According to PET-OMAD-S (machine-learned potential), CuCo2AlO4 (space group C2/m) has a wavenumber of the lowest-lying optical phonon at the Brillouin zone centre (negative if imaginary) of 101.4 cm^-1.
At the MACE-MPA-0 (machine-learned potential) level, PbRuO3 (space group R3m) (remark: not the ground state) shows a volume per atom of 13.0 Å^3/atom.
According to SevenNet-0 (machine-learned potential), LuHgSn (space group F-43m) has a volume per atom of 26.7 Å^3/atom.
At the r²SCAN level, SiGe (space group Pmna) (-3% equibiaxial strain in (001)) shows a volume per atom of 20.5 Å^3/atom.